| compound | space group | system | theory | remark | result |
|---|---|---|---|---|---|
| AlCaSb | I4/mmm | - | LAK | doubtful: it includes the strain energy of another functional's geometry | energy of formation -0.40 eV per atom |
| Ba2Ir2RhAuB4 | C222 | - | PET-OMat-S (machine-learned potential) | - | shear modulus (Hill average) 52.14 GPa; Young's modulus (Hill average) 131.8 GPa; Poisson's ratio (Hill average) 0.264; longitudinal speed of sound in a polycrystal 4.217 km/s; transverse speed of sound in a polycrystal 2.387 km/s; elastic Debye temperature 300.5 K |
| C₄TaTi₄ | I4/m | - | r2SCAN meta-GGA | - | energy of formation -0.95 eV per atom |
| AuSiY | P6̄2m | - | PET-OMat-S (machine-learned potential) | - | shear modulus (Hill average) 41.93 GPa; Young's modulus (Hill average) 110.0 GPa; elastic constant C11 141.1 GPa; elastic constant C12 61.62 GPa; elastic constant C13 81.72 GPa; elastic constant C33 145.8 GPa |
| MgGa | Cmcm | - | MS0 | - | calculated band gap 0.00 eV |
| SnTe₄Ti | I4̄ | - | r2SCAN meta-GGA | - | lowest optical phonon at the zone centre (negative if imaginary) 36.02 cm⁻¹; mean lattice thermal conductivity at 300 K 0.507 W/(m K); lattice thermal conductivity along the c axis at 300 K 0.595 W/(m K); mean lattice thermal conductivity at 300 K with a single isotope of each element 0.509 W/(m K) |
| Li₂NaRh₃Sn₃Zr₃ | Imm2 | under 12 GPa pressure | AK13 | - | calculated smallest direct gap 1.618 eV |
| BaCu₂ | P6/mmm | - | PET-OMat-S (machine-learned potential) | - | shear modulus (Hill average) 17.63 GPa; Young's modulus (Hill average) 46.35 GPa; elastic constant C11 67.82 GPa; elastic constant C12 34.74 GPa; elastic constant C13 30.59 GPa; elastic constant C33 51.82 GPa |
| La₂Mg | Cmcm | - | DFT (PBEsol) | - | volume 31.6 Å³ per atom |
| Au₂BiIn₂Sb | P4̄m2 | - | DFT-LDA | - | energy of formation -0.11 eV per atom |
| CdZnTe2 | P3m1 | - | r²SCAN+rVV10 | without LO-TO splitting | top optical phonon 193 cm⁻¹ |
| CdO₆PtSn₂ | Cmmm | uniaxial strain ∥ [001]: -0.75% | r2SCAN meta-GGA | - | density of states within about 0.2 eV of the Fermi level 0.061 states/eV per atom; energy relative to the unstrained cell 0.531 meV/atom; uniaxial stress, positive in tension -1.810 GPa |
| PtS₂Se₂Sn | P3̄m1 | - | r²SCAN+rVV10 | - | volume 22.6 Å³ per atom |
| MgCO3 | P321 | - | mBJ | - | calculated band gap 7.32 eV |
| MnPt | Pm3̄m | same cell size and shape as NiMn | DFT (PBEsol) | without LO-TO splitting | top optical phonon 290 cm⁻¹ |
| Cd₃Se₂Te₃Zn₂ | Imm2 | (010)-plane biaxial strain: +1% | Stillinger-Weber (force field) | - | energy relative to the unstrained cell 1.551 meV/atom; mean in-plane stress, positive in tension 0.851 GPa |